Crystal	Symmetry	System	Functional	Remark	Result
an O vacancy in amorphous Al-Sn-Zn oxide (Al:Sn:Zn = 1:2:4)	-	-	DD-PBE0	a learned potential made the glass; not checked against measurements	σ of the lowest one-hop vacancy barrier over sites, charge +2 0.40 eV
diamond-cubic Ge	Fd-3m	interstitial vanadium (V, which isn't a vacancy), at the measured lattice, charge +2, spin 3/2, about Td symmetry, nucleus: Ge with 4 Ge at 2.45 to 2.52 Å and 1 V at 2.86 Å, 2.86 Å from the atom with the most spin, mean of 6 alike	DFT-HSE06	the isotropic part lacks core polarization	⁷³Ge isotropic HF parameter a 0.08 MHz; ⁷³Ge dipolar hyperfine constant T (A∥ = a_iso + 2T) -1.06 MHz
reaction Rh(C2H4)2(acac)* → Rh(C2H4)(acac)* + C2H4* on Rh(111) precovered with 1.3 acac per nm²	-	1.57 nm² cell, acac: acetylacetonate	harmonic transition-state theory on rev-vdW-DF2	this method missed its lab check on clean surfaces' barriers; DFT didn't follow the whole path; may be too fast, as any rise to the separated fragments isn't counted	log10 of the rate constant of the forward reaction in s⁻¹ at 200 °C 7.9; log10 of the rate constant of the forward reaction in s⁻¹ at 300 °C 8.9; log10 of the rate constant of the forward reaction in s⁻¹ at 400 °C 9.5; base-10 logarithm of the reaction probability per incident gas molecule at 300 °C, if not blocked by the layer 0.0
ferroelectric Pca2_1 Hf0.5Zr0.5O2(111) film sandwiched between Ru(0001) electrodes under short-circuit conditions	-	6 cation planes thick, ordered alloy, hcp Ru strained to fit the film, abrupt single-domain model, polarization counted from cubic fluorite, with Sr in place of all the outermost cations and 1 O removed for each outermost cation at its top interface, polarized toward the top interface, planes counted from the interface that the polarization points away from	r2SCAN+rVV10	not checked against measurements	layer-averaged cation Bader charge (cation layer 1) 2.57 e; layer-averaged cation Bader charge (cation layer 2) 2.67 e; layer-averaged cation Bader charge (cation layer 3) 2.67 e; layer-averaged cation Bader charge (cation layer 4) 2.67 e; layer-averaged cation Bader charge (cation layer 5) 2.63 e; layer-averaged cation Bader charge (cation layer 6) 1.49 e